compound  symmetry  method  crystal density [g/cm3]  energy relative to competing phases [meV/atom]  cohesive energy Ec [eV atom⁻¹]
NaV3O7  C2  DFT-r2SCAN  3.47  19  5.75